DFT results

crystal  theory  result
P63/mmc Zr(10-10) on P4/nmm BaHBr(001)  r2SCAN+rVV10  minimum interfacial distance 2.75 Å; interface dipole 0.683 eV
Ca3Ti2O7(100) (Cmc2_1)/Ge(100) (Fd-3m) stack  r2SCAN+rVV10  ideal work of separation 1.03 J/m2; minimum interfacial distance 1.90 Å; interface dipole -2.81 eV